[r2SCAN] monoclinic Ca3Ag4In2 (20-1) (space group C2/m, No. 12), terminated by CaAg over Ag: surface energy γ = 0.8 J/m2
[r2SCAN+rVV10] MgHg2S3 (space group Imm2), (100) surface, ending in MgHg2S3 over MgHg2S3: surface energy γ = 0.5 J/m2
[r2SCAN] hexagonal zirconium monoxide (10-10), terminated by O over Zr: surface energy γ = 2.1 J/m2
[r2SCAN] tetragonal VAu4 (110) (space group I4/m, No. 87), terminated by Au over Au and V: surface energy γ = 1.2 J/m2